DFT results

Crystal, Space group, Case, Functional, Remark, Substitution energy [eV]
BaLaTi₂O₆, P4/mmm, "Hf replacing Ba (Hf_Ba), 1 in 4", GGA-PBEsol, -, 4.70
Pt₃AuSb₈, R3̄, "Si replacing Sb (Si_Sb) (next to 1 Au, 2 Pt and 1 Sb), 1 in 16", r²SCAN, -, 0.29
Pt3NiAl5, P3m1, "Ga substituting for Al (site 4 of 5), 1 in 20", r²SCAN, -, 0.50
TaNbMo₂, P4/mmm, "Zr replacing Ta (Zr_Ta), 1 in 8", GGA-PBEsol, -, 0.54
Ga₂AlN₃, Pm, "In replacing Al (In_Al) (site 2 of 2), 1 in 8", DFT-LDA, doubtful: it includes the strain energy of another functional's geometry, 3.52
HfRhPtAl, I4̄m2, "Ta replacing Hf (Ta_Hf), 1 in 8", GGA-PBEsol, -, 1.24
Ta₂Si, I4/mcm, "Cu replacing Si (Cu_Si), 1 in 8", PET-MAD-S 1.6 (machine-learned potential), -, 1.66
PtTa₂S₄Se₂, -, "Cl replacing Se (Cl_Se) in a sheet, 1 in 10", GGA-PBEsol, -, -0.26